scalar-relativistic CCSD(T) run on isolated neutral Rh–La atom pair, lowest-energy state found, classical scattering from the repulsive branch, as a function of c.m. collision energy (remark: not checked against measurements; less sure, as one determinant describes the pair poorly) finished: momentum-transfer cross section (at 100 eV) = 4.98 Å², momentum-transfer cross section (at 300 eV) = 3.42 Å², momentum-transfer cross section (at 1000 eV) = 2.00 Å²
scalar-relativistic ωB97M-V run on isolated neutral Se–Os atom pair, lowest-energy state found, classical scattering from the repulsive branch, as a function of c.m. collision energy (remark: not checked against measurements) finished: momentum-transfer cross section (at 100 eV) = 4.73 Å², momentum-transfer cross section (at 300 eV) = 3.11 Å², momentum-transfer cross section (at 1000 eV) = 1.76 Å², momentum-transfer cross section (at 3000 eV) = 0.982 Å²
scalar-relativistic r2SCAN run on isolated neutral H–N atom pair, lowest-energy state found, classical scattering from the repulsive branch, as a function of c.m. collision energy (remark: not checked against measurements) finished: momentum-transfer cross section (at 100 eV) = 0.379 Å², momentum-transfer cross section (at 300 eV) = 0.142 Å², momentum-transfer cross section (at 1000 eV) = 0.0333 Å²
scalar-relativistic MP2 run on isolated neutral O–V atom pair, lowest-energy state found, classical scattering from the repulsive branch, as a function of c.m. collision energy (remark: not checked against measurements) finished: momentum-transfer cross section (at 100 eV) = 1.95 Å², momentum-transfer cross section (at 300 eV) = 1.18 Å², momentum-transfer cross section (at 1000 eV) = 0.576 Å², momentum-transfer cross section (at 3000 eV) = 0.237 Å²
scalar-relativistic Hartree-Fock run on an isolated pair of neutral Al and Ge atoms, lowest electronic state found, classical scattering by the repulsive part of the potential, by centre-of-mass energy (remark: not checked against measurements) finished: momentum-transfer cross section (at 100 eV) = 3.14 Å², momentum-transfer cross section (at 300 eV) = 1.81 Å², momentum-transfer cross section (at 1000 eV) = 0.908 Å², momentum-transfer cross section (at 3000 eV) = 0.417 Å²
scalar-relativistic PBE0 run on isolated neutral B–Te atom pair, lowest-energy state found, classical scattering from the repulsive branch, as a function of c.m. collision energy (remark: not checked against measurements) finished: momentum-transfer cross section (at 100 eV) = 2.80 Å², momentum-transfer cross section (at 300 eV) = 1.54 Å², momentum-transfer cross section (at 1000 eV) = 0.708 Å², momentum-transfer cross section (at 3000 eV) = 0.298 Å²
scalar-relativistic PBE0 run on an isolated pair of neutral Nb and Bi atoms, lowest electronic state found, classical scattering by the repulsive part of the potential, by centre-of-mass energy (remark: not checked against measurements) finished: momentum-transfer cross section (at 100 eV) = 5.89 Å², momentum-transfer cross section (at 300 eV) = 3.72 Å², momentum-transfer cross section (at 1000 eV) = 2.11 Å², momentum-transfer cross section (at 3000 eV) = 1.17 Å²
scalar-relativistic ωB97M-V run on isolated neutral Si–Hf atom pair, lowest-energy state found, classical scattering from the repulsive branch, as a function of c.m. collision energy (remark: not checked against measurements) finished: momentum-transfer cross section (at 100 eV) = 3.94 Å², momentum-transfer cross section (at 300 eV) = 2.40 Å², momentum-transfer cross section (at 1000 eV) = 1.23 Å², momentum-transfer cross section (at 3000 eV) = 0.625 Å²